Calculations on a free-standing (101) slab of polar orthorhombic (Pca21) ZrO2 with 6 cation layers (polarization along c, 1 F⁻ adsorbed on the positive surface and 1 O replaced by F on the negative surface per 37 Å² cell) with HSE06 on r2SCAN+rVV10 geometries (remark: not checked against measurements; the k-mesh can miss a band edge) yield an EA (bulk band edge, positive polar face) of 2.15 eV and an electron affinity of the P− face measured from the bulk EC of 2.95 eV.

With LAK ΔSCF on r2SCAN geometries, we obtain for an O atom (neighbours Ga at 1.90 Å (which has 4 O), Ga at 1.95 Å (4 O), Zn at 2.09 Å (4 O), In at 2.31 Å (4 O); 2.86 Å from the defect) at an O vacancy (charge +2; the missing O was bonded to 1 In and 2 Ga; nearest metals In at 2.1 Å, Ga at 2.6 Å, Ga at 2.6 Å, In at 3.3 Å and Zn at 3.4 Å) in low-density amorphous InGaZnO4 (5.53 g/cm³) (remark: not checked against measurements; a learned potential made the glass; without the cell's charged background, about 0.2 eV higher per unit of positive charge) a ΔEB(O 1s) with respect to the pristine-film O average of 1.44 eV.

With HSE06-D3(BJ)//r2SCAN+rVV10, we obtain for the etch step (*O)SiF3 + HF(g) + H2O(g) → *OH + H2O(g) + SiF4(g) (HF breaking the last Si-O back bond, with H2O as the proton's relay; once the site has reacted with 1 HF) on α-quartz SiO2(0001) with 9.7 Q2 silanols (OH groups) per nm² (A = 1.44 nm² per surface cell) (remark: not checked against measurements) a pre-reaction coadsorption energy of both molecules, negative when bound of -1.10 eV, an overall reaction energy, separated reactants to separated products of -0.24 eV, an energy change from the separated reactants to the products as adsorbed, desorption not included of -0.60 eV and a combined desorption energy of the two gas-phase products of 0.36 eV.

With r2SCAN+rVV10, we obtain for polar orthorhombic Hf0.5Zr0.5O2 (space group 29) with cation-site Ba at 3.12% and compensating O vacancies on 1.56% of the O sublattice ((001) film with εxx = εyy = +1% in the film plane, one quasirandom Zr16Hf15BaO63 supercell, monodomain, index 1 for the long axis, index 3 for the polarization direction relative to fluorite) (remark: not checked against measurements) a C44 of 87 GPa, a C55 of 79 GPa and a C66 of 109 GPa.